Computed values

At the DFT (PBE) level, Mg3CdZn2O6 (magnesium cadmium zinc oxide) (space group P3m1) (uniaxial [11-20] strain of -0.5%) shows a calculated minimum vertical band gap of 0.583 eV.